Calculated properties

According to RPBE//r2SCAN+rVV10, the reaction SiHCl3(g) → SiCl3* + H* (dissociative adsorption) at two neighbouring top atoms (bare Si and bare Si) on Si(111) surface with all other surface sites capped by H (1.15 nm² supercell) (remark: r2SCAN+rVV10 missed its lab check on barriers) has an Ea (relative to the adsorbed state) of 0.25 eV, an energy of the transition state above the separated reactants of 0.47 eV, a reverse barrier of 2.23 eV and an overall barrier height, largest energy difference between any state and a later, higher one of 0.47 eV.

According to RPBE//r2SCAN+rVV10, the reaction BH3(g) → BH2* + H* (dissociative adsorption) at the two atoms of one dimer (bare Ge and bare Ge) on clean Si(001) 2×1 surface terminated by two atomic layers of Ge (2.36 nm² supercell) (remark: r2SCAN+rVV10 missed its lab check on barriers) has an Ea (relative to the adsorbed state) of 0.20 eV, an energy of the transition state above the separated reactants of -0.64 eV and a reverse barrier of 0.16 eV.

At the rev-vdW-DF2 on r2SCAN+rVV10 geometries level, the reaction Si-C + NH3 → Si-NH2 + H-C of one molecule with one Si-C bond in Si46N32C26H28 model of a-SiCN:H at 21 at% H (averaged over 3 representative bonds) (remark: barely checked against measurements; the glass is a bond-switching model; this glass's gap and easiest reactions may be those of defects; probably about 0.2 eV too low, to judge by coupled cluster on molecules; many such bonds gave no path; at some sites a higher saddle may lie on the way; at some sites it includes the molecule's move from another atom, where it may react more easily) shows an ETS − E(lowest state of the molecule beside the bond) of 1.83 eV.

According to RPBE//r2SCAN+rVV10, the etch step NF3(g) → 2 F (each on 1 Hf) + NF (on 1 O) (NF3 breaking its N-F bond) on adsorbate-free amorphous HfO2 (1.19 nm² supercell) (remark: not checked against measurements; one patch of a glass that a learned potential made) has an activation energy Ea, referenced to the adsorbed state of 0.09 eV, a ΔETS (relative to the separated reactants) of 0.24 eV, a reverse barrier of 4.23 eV and a maximum energy climb along the reaction path, from any state to a later one of 0.24 eV.